First-principles data

Task: estimate the ωB97M-V/SMD//B3LYP-D4 result for the aqueous cleavage of the Si-N bond of Si(NH2)2-NH in the ring Si(NH2)2NH(SiH2NH)3 (a cluster model of silicon nitride) by HF2⁻ (3 further explicit waters, etchant at 1 mol/L, associative path) (remark: this method missed its lab check).
Answer: electronic energy of the product complex relative to the separated reactants -135.2 kJ/mol

Q: What does RPBE//rev-vdW-DF2 give for Co(iPr-dad)2 adsorbed on Si-terminated CoSi2(111) precovered with 5.4 Cl per nm² (1.49 nm² cell, iPr-dad: 1,4-diisopropyl-1,4-diazabutadiene) (remark: the same calculation in rev-vdW-DF2 missed its lab check on clean surfaces)?
A: The adsorption energy (negative if bound) is 0.13 eV and the change in adsorption energy from the clean surface (positive if weaker) is -0.28 eV.

Q: What does HSE06 on r2SCAN geometries give for cubic ZnS (F-43m) with a 3.12% Br fraction on the S sublattice (8.0×10²⁰ cm⁻³) (without spin-orbit coupling, periodic arrangement of neutral dopant atoms, undoped bulk r2SCAN cell dimensions) (remark: not checked against measurements; the sampled k-points may miss some valleys)?
A: The Fermi level above the conduction band edge (undoped host with as many electrons in jellium) is 1.058 eV.

Task: estimate the rev-vdW-DF2//r2SCAN+rVV10 result for the reaction Ga(C2H5)2* → GaH(C2H5)* + C2H4(g) (β-hydride elimination; the group's β H atom goes to the Ga atom that bore the alkyl) at the two atoms of one dimer (Ge-Ga(C2H5)2 and Ge-H) on otherwise H-covered Ge(001)-2×1 (2.56 nm² cell) (remark: not checked against measurements).
Answer: activation barrier 1.31 eV, reverse barrier (from the adsorbed products) 0.47 eV and overall barrier (largest rise from any state to a later one, desorption included) 1.36 eV

Q: What does LAK on r2SCAN geometries give for an O atom (bonded to 4 Zn; 3.69 Å from the defect) at interstitial H (charge +1; as a hydroxyl; nearest metals Zn at 2.3 Å, Zn at 2.5 Å, Zn at 2.5 Å, Zn at 2.6 Å and Ga at 2.8 Å) in amorphous mixed oxide of indium, gallium and zinc in the atomic proportions 2:1:3 (remark: such values missed their lab check; a learned potential made the glass)?
A: The quadrupole coupling C_Q of ¹⁷O is -1.48 MHz.

Task: estimate the RPBE on r2SCAN geometries result for indium diffusion via vacancies in AlMo₃ (Pm3̄n, cubic) (substituting for Mo, as a complex with a vacant Mo site) (remark: not checked against measurements).
Answer: solute-vacancy binding energy (positive if they attract) 1.57 eV

Q: What does r2SCAN+rVV10 give for the etch step (*O)2SiF2 + CF3(g) → (*O)SiF2• + *OCF3 (CF3• breaking the Si-O back bond, from the O side; once the site has reacted with 1 HF) on α-cristobalite SiO₂(101) surface with a coverage of 4.9 F/nm² (periodic slab with a lateral area of 1.63 nm²) (remark: this method missed its lab check on barriers; a lower path may exist; other bonds change too; semilocal DFT tends to lower or remove radicals' barriers)?
A: The activation barrier (from the adsorbed state) is 2.70 eV, the transition-state energy (relative to the separated reactants) is 2.46 eV, the reverse barrier is 2.62 eV and the overall barrier (largest rise from any state to a later one) is 2.70 eV.

Q: What does G0W0@ωB97X-D3(BJ)//ωB97X-D3(BJ) give for gaseous AlHMeCl (name: chlorohydrido(methyl)aluminium)?
A: The binding energy of occupied level 1 (counted from the highest, with levels of like energy grouped) is 10.9 eV.

Q: What does r²SCAN give for one impact of a neutral 15 eV Ar atom on initially bare W(110), after adding 14.2 O per nm² (incident along the normal, aimed at a point 0.1 Å from the highest atom, which is O, on a line that passes 0.11 Å from O 1.2 Å above the top and 1.60 Å from W at the top, slab at 0 K, at the moment of the greatest force on the projectile) (remark: not checked against measurements; one trajectory, not a mean)?
A: The potential energy (relative to the slab at rest and the projectile far away) is 7.61 eV.

Q: What does HSE06 on r2SCAN geometries give for a Zn atom (bonded to 4 O; 3.35 Å from the defect) at an O vacancy with one H 2.5 Å away (charge +1; as H on metal; the missing O was bonded to 3 Ga; the metals nearest to the vacant site are Ga at 1.8 Å, Ga at 2.2 Å, Ga at 2.3 Å, Zn at 2.8 Å and Ga at 3.1 Å) in amorphous In-Ga-Zn oxide (In:Ga:Zn = 1:4:1) (remark: such values missed their lab check; a learned potential made the glass)?
A: The quadrupole coupling C_Q of ⁶⁷Zn is -29.3 MHz.

Task: estimate the r2SCAN ΔSCF on r2SCAN+rVV10 geometries result for a C atom (in a molecule with no bond to the surface; bonded to 2 H and 2 C; one of 2 alike) of intact adsorbed trimethyl(pyrrolidino)silane on hydroxylated α-Al₂O₃(0001) surface with 15.3 bridging OH groups per nm² (surface concentration Γ = 0.73 nm⁻²) (remark: not checked against measurements).
Answer: core-level C 1s binding-energy shift (relative to C bonded to 2 H and 2 C in gaseous SiMe3(NC4H8)) -0.91 eV, initial-state part of the C 1s shift (relative to C bonded to 2 H and 2 C in gaseous SiMe3(NC4H8)) -0.07 eV and final-state (screening) part of the C 1s shift (relative to C bonded to 2 H and 2 C in gaseous SiMe3(NC4H8)) -0.84 eV

Q: What does HSE06 on r2SCAN geometries give for cobalt on the aluminum sublattice at a threading screw dislocation with b = [0001] in AlN (P6₃mc, hexagonal) (pure screw, b = [0001] along its own line, minimum-energy core found, single defect in a cell 10.0 Å long along the line) (remark: not checked against measurements)?
A: The most stable charge state (at the core, Fermi level at mid-gap) is -1 e, the most stable charge state (in the bulk, Fermi level at mid-gap) is -1 e, the transition level above the bulk valence band (0/-1, at the core) is 2.68 eV, the transition level above the bulk valence band (-1/-2, at the core) is 3.67 eV, the transition level above the bulk valence band (+1/0, in the bulk) is 0.56 eV and the transition level above the bulk valence band (0/-1, in the bulk) is 2.11 eV.

Q: What does r²SCAN give for an O atom (bonded to 3 Ga; 2.72 Å from the defect) at an O vacancy holding one H (charge -1; as H on metal; the missing O was bonded to 3 Ga; nearest metals Ga at 1.5 Å, Ga at 1.5 Å, Ga at 1.8 Å, Ga at 3.3 Å and Ga at 3.5 Å) in amorphous ternary oxide containing gallium and zinc in a mole ratio of 5 to 1 (remark: such values missed their lab check; a learned potential made the glass; metals trap two of the electrons)?
A: The quadrupole coupling C_Q of ¹⁷O is 5.58 MHz and the field-gradient asymmetry η is 0.66.

Task: estimate the r2SCAN+rVV10 result for the etch step (*N)2(*NH)SiF + HF(g) + H2O(g) → (*N)(*NH)SiF2 + *NH + H2O(g) (HF breaking the Si-N back bond (to *N), with H2O as the proton's relay) on NH₂/NH-terminated β-Si₃N₄(0001) (6.0 and 6.0 nm⁻², respectively) (lateral cell area of 1.50 nm²) (remark: this method missed its lab check on barriers; a barrierless path may exist; a higher saddle may lie on the way; the saddle covers only a later part of the step; the saddle covers only part of the step).
Answer: reverse barrier (from the adsorbed products) 0.34 eV

Task: estimate the HISS result for the Pd_In defect in zinc-blende InP (F4̄3m, cubic) (μ_tot(q = 0) = 3 μB, μ_tot(q = -1) = 2 μB) (remark: the spin is unsure; such barriers missed their lab check, and real ones can be far lower).
Answer: Marcus capture barrier (electron capture at charge 0) 0.79 eV, classical capture barrier from the configuration-coordinate curves (hole capture at charge -1) 0.63 eV and Marcus capture barrier (hole capture at charge -1) 0.46 eV

Q: What does r²SCAN give for an O vacancy in amorphous In2O3 (in cells of 150 atoms) (remark: a learned potential made the glass; not checked against measurements; the RPA puts such levels lower in energy; only 11 of 24 sites gave a value; leaves out sites that trap nothing; some of its traps are shallow in r2SCAN, and may ionise in a larger cell)?
A: The standard deviation over sites of the transition level (+2/0, with both charges kept at one site) is 0.36 eV.

Q: What does LDA give for a rutile TiO₂ supercell (16 formula units) with 1 Y and 1 Sb substituting for Ti atoms (lowest-energy configuration found, relaxed to zero stress, space group Cm, parent rutile axes with a ≤ b) (remark: not checked against measurements; the rutile cell can't hold a distortion that may lower it; functionals disagree on how polar it is; undoped rutile TiO2 comes out much too soft; includes local shifts around the defects)?
A: The mean polar displacement of Ti along a is 0.005 Å, the mean polar displacement of Ti along b is 0.005 Å and the mean polar displacement of Ti along c is 0.022 Å.

Q: What does DD-PBE0 on HSE06 geometries give for interstitial Ir in monoclinic HfO2 (P21/c) (charge 0, spin 1/2, about C1 symmetry, nucleus: Ir with 4 O at 2.07 to 2.47 Å and 4 Hf at 2.51 to 2.83 Å, part of the defect and with the most spin) (remark: transition-metal guests' couplings missed their lab check; this charge is never the stable one; much of the isotropic part may be the PAW potential's error; the PAW potential made test molecules' isotropic parts too large; the orbital term is left out, and may be large; the isotropic part lacks core polarization)?
A: The isotropic ¹⁹³Ir hyperfine coupling a is 201 MHz.

Task: estimate the HISS result for the (Be_Ga + Mg_Ga) complex in wurtzite GaN (P6₃mc, hexagonal) (μ_tot(q = 0) = 0 μB, μ_tot(q = -1) = 1 μB) (remark: one charge is never the lowest (negative U); the spin is unsure).
Answer: mass-weighted displacement ΔQ between the charge states (0/-1) 5.53 amu^½ Å and largest displacement of an atom between the charge states (0/-1) 0.80 Å

Task: estimate the harmonic transition-state theory on rev-vdW-DF2 result for the reaction Co(Me-amd)2* → Co(CH3NC(CH3)NCH2)(Me-amd)* + H* on Co/Si-terminated CoSi(100) precovered with 10.2 H per nm² (1.56 nm² cell, Me-amd: N,N'-dimethylacetamidinate) (remark: this method missed its lab check on clean surfaces' barriers; the barrier may be far too high, as the path may not begin at the reactant's lowest pose; may be too fast, as any rise to the separated fragments isn't counted).
Answer: log10 of the forward rate constant in s⁻¹ (200 °C) -5.8, log10 of the forward rate constant in s⁻¹ (300 °C) -2.6 and log10 of the forward rate constant in s⁻¹ (400 °C) -0.3

Q: What does binary-encounter-Bethe (BEB) theory on G0W0 levels//ωB97X-D3(BJ) give for gaseous SeCl(SMe) (name: chloro(methanethiolato)selenium) (remark: not checked against measurements)?
A: The electron energy at the peak of the ionization cross section is 64 eV.

Q: What does r²SCAN give for the (O_P + Hᵢ) complex in 3C-GaP (charge +2, Cs symmetry, atom: the defect's H, with 1 O as neighbours)?
A: The single-atom (Einstein) wavenumber (stiffest axis, with all other atoms held) is 3474 cm-1, the single-atom (Einstein) wavenumber (middle axis, with all other atoms held) is 969 cm-1 and the single-atom (Einstein) wavenumber (softest axis, with all other atoms held) is 556 cm-1.

Q: What does r²SCAN give for an O atom (bonded to 2 In and 1 Ga; 3.52 Å from the defect) at interstitial H (charge -1; as a hydroxyl; nearest metals In at 2.5 Å, In at 2.7 Å, In at 2.8 Å, Ga at 2.8 Å and Ga at 2.9 Å) in amorphous mixed oxide of indium, gallium and zinc in the atomic proportions 10:1:1 (remark: such values missed their lab check; a learned potential made the glass; it may ionize in a larger cell; metals trap two of the electrons, and in HSE06 such forms are almost never as stable as charge +1)?
A: The quadrupole coupling C_Q of ¹⁷O is 4.92 MHz and the field-gradient asymmetry η is 0.55.

Task: estimate the HSE06+D3(BJ)//r2SCAN+rVV10 result for a supported Fe_2 cluster on 1L SnS₂ (1T polytype) (putative ground state, reactive adsorption included) (remark: the same calculation in r2SCAN+rVV10 missed its lab check; an atom lies within the surface; it reacts with the surface, and a lower structure may well be missing; its magnetic state differs between methods).
Answer: binding energy per atom against isolated adatoms (positive if bound) 0.15 eV and binding energy per atom against free atoms (positive if bound) 3.02 eV

Task: estimate the rev-vdW-DF2 result for an ordered monolayer of the amine C6H7N (R-NH2 → RNH2*, R = phenyl) on bare tetragonal SrTiO3(001), SrO-ended (packing density 2.2 molecules/nm², 2 per supercell) (remark: protons moved, so the layer isn't quite the equation's product).
Answer: mean number of bonds to the surface 2.5 per molecule, mean bond length from the molecule's N to the surface's Sr 2.76 Å and mean bond length from the molecule's C to the surface's Sr 3.17 Å

Q: What does rev-vdW-DF2 give for the band of the Zr-F stretch of F bonded to two Zr (mixed with the antisymmetric Zr-F stretch of F bonded to three Zr; the lower in wavenumber of 2 such; 3 modes per cell) on fluorinated monoclinic ZrO2(-111), with 18.0 F per nm² (lateral cell size 1.3 nm²) (remark: such values missed their lab check in r2SCAN+rVV10; less sure, as it couples to atoms that were held)?
A: The harmonic wavenumber (intensity-weighted mean) is 458 cm-1.

Q: What does r2SCAN+rVV10 give for brittle cleavage parallel to the (0001) crystallographic plane of MoTe₂ (P6₃/mmc, hexagonal) (2H, Te/Te termination, interplanar spacing 3.52 Å at the cut)?
A: The rigid separation energy (at a rigid opening of 1.05 Å) is 0.132 J/m², the rigid separation energy (at a rigid opening of 1.4 Å) is 0.180 J/m², the rigid separation energy (at a rigid opening of 1.9 Å) is 0.233 J/m², the rigid separation energy (at a rigid opening of 2.6 Å) is 0.282 J/m², the rigid separation energy (at a rigid opening of 3.6 Å) is 0.321 J/m² and the rigid separation energy (rigidly separated, far apart) is 0.375 J/m².

Task: estimate the HSE06 on r2SCAN geometries result for an O atom (bonded to 1 In and 2 Ga; to 1 In and 3 Ga without the defect; 2.06 Å from the defect) at an O vacancy holding one H (charge -1; as H on metal; the missing O was bonded to 2 Ga and 1 Zn; nearest metals Ga at 1.4 Å, Zn at 1.9 Å, Ga at 2.3 Å, Ga at 3.0 Å and Zn at 3.4 Å) in amorphous InGaZnO4 (remark: such values missed their lab check; a learned potential made the glass; it may ionize in a larger cell; metals trap two of the electrons, and in HSE06 such forms are almost never as stable as charge +1).
Answer: quadrupole coupling C_Q of ¹⁷O 2.15 MHz

Task: estimate the HISS + transition-state theory with a kT/h prefactor result for near-interface N vacancy in SiO₂/GaN(11̄00) (3.3 Å into the GaN from interface 1, total charge +1, reaction: the N vacancy + H2 → 2 H on its cations) (remark: one path at one site in one model; not checked against measurements).
Answer: log10 of the zero-point-corrected reverse rate per second (at 125 °C) -4.9 and log10 of the zero-point-corrected reverse rate per second (at 400 °C) 2.6

Task: estimate the LAK with a full core hole on r2SCAN geometries result for an O atom (neighbours Ga at 1.85 Å (which has 4 O), In at 2.09 Å (5 O), In at 2.14 Å (5 O)) in amorphous mixed oxide of indium, gallium and zinc in the atomic proportions 2:3:1 (non-defective cell, melt-quench realization 7, spectrum broadened by 1 eV, photon energies calibrated using the experimental ZnO peak) (remark: such values missed their lab check; a learned potential made the glass).
Answer: onset of the O K-edge absorption (where the cross-section reaches 0.25 Mb) 531.35 eV, centroid of the O K-edge absorption (over 528 to 548 eV) 538.42 eV, peak energy of the O K-edge absorption (1st of 5 peaks) 532.5 eV, peak energy of the O K-edge absorption (2nd of 5 peaks) 537.7 eV, peak energy of the O K-edge absorption (3rd of 5 peaks) 539.7 eV and peak energy of the O K-edge absorption (4th of 5 peaks) 544.0 eV

Q: What does ωB97M-V/SMD//B3LYP-D4 give for the second reaction intermediate (IM2) in the aqueous-phase Ge–O scission of the GeO₂ model cluster Ge(OH)₃-OGe(OH)₃ by HF (2 further explicit waters, etchant at 1 mol/L, associative path; at this point: adduct)?
A: The Ge-O Wiberg bond order (bond to the leaving group) is 0.39, the intrinsic atomic orbital charge on the central Ge is 1.79 e, the intrinsic atomic orbital charge on the leaving O is -0.80 e and the Ge-F Wiberg bond order (new bond) is 0.52.

Task: estimate the rev-vdW-DF2 result for PH₂ on θ-CuAl₂(101), Al/Cu termination (remark: this method missed its lab check).
Answer: formation energy (against PH3(g) and H2(g)) -0.81 eV